Simulation summary

At the r2SCAN level, tetragonal La$_{2}$GeH$_{2}$ (I4/mmm, No. 139) shows a shear modulus of 17 GPa and a Young's modulus of 47 GPa.

According to r2SCAN, the (321) surface of Y4IrCu3 (Im-3m) has a surface energy of 1.23 J/m².

At the r²SCAN+rVV10 level, monoclinic BaMgIn$_{11}$ intermetallic (C2/m, No. 12) shows an elongation of the equilibrium shape of 1.03, a flatness of the equilibrium shape of 1.079, a share of the equilibrium shape on its main form of face of 23 %, a mean surface energy of the equilibrium shape of 0.56 J/m², a formation energy of a 5 nm particle of -0.053 eV per atom and a sphericity of the equilibrium shape of 0.96.

According to r2SCAN, the (1 1 0) orthorhombic yttrium copper germanide Y$_{3}$CuGe$_{3}$ surface (Imm2, No. 44) has a work function of 3.66 eV.

According to r²SCAN+rVV10, tetragonal ordered BeTe$_{0.75}$Se$_{0.25}$ (P$\bar{4}$m2, No. 115) has a formation energy of -0.55 eV per atom.

According to HSE06, as a correction to r²SCAN+rVV10, the (0 0 1) tetragonal CuIn$_{2}$AsTe$_{2}$ surface (I$\bar{4}$m2, No. 119) has an ionisation energy by HSE06 of 5.07 eV and an electron affinity by HSE06 of 4.45 eV.

At the r2SCAN level, a (1 3 0)-oriented surface of orthorhombic Y$_{3}$Cu$_{2}$Ga$_{9}$ intermetallic (Immm, No. 71) shows a work function of 4.07 eV.

According to r2SCAN, zircon-type LuVO4 (I41/amd) (element: O) has an energy of a vacancy of O in a face of 4.94 eV.